Formula, Symmetry, System, Method, Remark, Result, experiment
WCoB, Pnma, -, DFT (r2SCAN), -, ρ 13.94 g/cm3; formation energy ΔEcp relative to the most competing phases -17 meV/atom; cohesive energy (E_coh) 6.65 eV atom⁻¹; electronic DOS g(EF) 0.20 per eV per atom, density 13.69 g/cm³
Cs2Pd3Se4, No. 69, temperature: 300, r2SCAN+rVV10, -, "LTC in the direction of easiest heat flow at room temperature from the phonon Boltzmann equation at the r2SCAN level 2.67 W/m-K; κL (avg., isotopically pure, 300 K, r2SCAN-BTE) 1.96 W/m-K; relative weight of four-phonon processes in the scattering of heat-conducting phonons at room temperature (r2SCAN Boltzmann transport) 13 %; r2SCAN BTE mean free path Λ50 at 50% thermal conductivity accumulation at room temperature 15.2 nm", -
SrB2O4, No. 15, temperature: 300, "Boltzmann equation in PET-MAD, on a structure that the potential relaxed and DFT didn't", -, "average lattice thermal conductivity at room temperature from the Boltzmann transport equation with a machine-learned potential 4.30 W/m-K; lattice thermal conductivity along the most conductive direction at room temperature from the Boltzmann transport equation with a machine-learned potential 8.78 W/m-K; lattice thermal conductivity along the least conductive direction at room temperature (BTE, machine-learned potential) 1.52 W/m-K; highest-to-lowest directional ratio of lattice thermal conductivity κl at room temperature obtained by solving the BTE with a machine learning potential (MLP) 5.76; average isotopically pure lattice thermal conductivity at room temperature (BTE, machine-learning potential) 4.45 W/m-K; mean relative phonon linewidth at room temperature (BTE, machine-learning potential) 5.8 %", -
Be2Ga2O5, No. 20, -, DFT (r2SCAN), -, formation energy per atom -2.33 eV atom⁻¹, -
CuAu5, No. 189, -, DFT (r2SCAN), -, theoretical electronic band gap 0.00 eV, -
CsRbS, No. 62, "gap: HSE06, wavelength: 589, thickness: 500", r2SCAN+rVV10 with independent particles and HSE06's gap, -, IPA optical dielectric constant 3.66, -
Pb2NbMoS4, No. 187, -, vdW-DF3-opt2, -, theoretical electronic band gap 0.00 eV, -
Mg2NiPdSb2, No. 115, -, r2SCAN+rVV10, -, magnetization M 0.00 μ_B/atom, -
Na3TlF6, R3, -, DFT (r2SCAN), -, ρ 4.50 g/cm3; formation energy ΔEcp relative to the most competing phases 3 meV/atom; cohesive energy (E_coh) 3.67 eV atom⁻¹, -
HoCuS2, No. 156, -, hybrid DFT (HSE06), 4f levels left out, theoretical electronic band gap 2.25 eV, -
LiNiAs, No. 62, -, DFT (r2SCAN), -, V/N 14.7 Å3/atom, -
Na4ZnPCl3, P63/mmc, -, G0W0 with the Wannier-Mott model (from r2SCAN), -, energy of the lowest-lying direct excitonic state at the G₀W₀+BSE level 3.14 eV, -
cubic perovskite LiBaF3, -, -, DFT (r2SCAN), -, "κL (avg., isotopically pure, 300 K, r2SCAN-BTE) 3.24 W/m-K; relative weight of four-phonon processes in the scattering of heat-conducting phonons at room temperature (r2SCAN Boltzmann transport) 11 %", -
K2Th2P3F, No. 166, -, DFT (r2SCAN), -, theoretical Eg^dir 1.28 eV, -
Mg2Sn(CN2)N2, No. 164, -, DFT (r2SCAN), -, magnetization M 0.00 μ_B/atom, -
MgCd(SCN)4, P21, -, "HSE06, on the structure from r2SCAN, of the electrons alone, at long wavelengths", -, birefringence Δn calculated with HSE06 0.203; HSE06 refractive index 1.502, -
KTaMo2O9, No. 8, -, DFT (r2SCAN), -, static dielectric constant ε0 28.8, -
In2SnI4, No. 65, -, r2SCAN+rVV10, -, theoretical Kane energy parameter of the lowest vertical band-to-band transition 0.12 eV, -
BaCdAsH, No. 156, -, DFT (r2SCAN), -, formation energy per atom -0.80 eV atom⁻¹, -
marcasite-type RuTe2, -, temperature: 300, DFT (r2SCAN), -, relative weight of four-phonon processes in the scattering of heat-conducting phonons at room temperature (r2SCAN Boltzmann transport) 4 %; r2SCAN BTE mean free path Λ50 at 50% thermal conductivity accumulation at room temperature 72.2 nm, -
Hg3Te2F2, No. 199, -, r2SCAN+rVV10, -, magnetization M 0.00 μ_B/atom, -
Sr4As2O, No. 139, -, r2SCAN+rVV10, -, static dielectric constant ε0 30.7, -
Ti3Os, No. 225, -, DFT (r2SCAN), -, magnetization M 0.69 μ_B/atom, -
RbI2O5F, No. 7, -, r2SCAN+rVV10, -, wavenumber of the lowest optical phonon at the Γ point 53 cm⁻¹; ω_max(Γ) with LO–TO splitting 872 cm⁻¹; average frequency of the IR-active modes 134 cm⁻¹, -